formula; symmetry; method; remark; highest zone-center phonon frequency [cm⁻¹]
V7 W6; R-3m, No. 166; PBEsol; without LO-TO splitting; 406
SrAl2Ge2O8; P-3; PBEsol; without LO-TO splitting; 1054
HfPt2O6; P-31m; PBEsol; without LO-TO splitting; 741
Ag1 Co2 Ni1; P4mm, No. 99; PBEsol; without LO-TO splitting; 270
Ba2 Li1 O6 Ru1; Fm-3m, No. 225; SevenNet-0 (machine-learned potential); without LO-TO splitting; 667
Br1 I1 Li2; Cm, No. 8; PET-OMat-S+D3(BJ) (machine-learned potential); without LO-TO splitting; 365
Pt3 S5 Se1; Cm, No. 8; rVV10; without LO-TO splitting; 328
C4 Ta1 Zr4; I4/m, No. 87; PBEsol; without LO-TO splitting; 651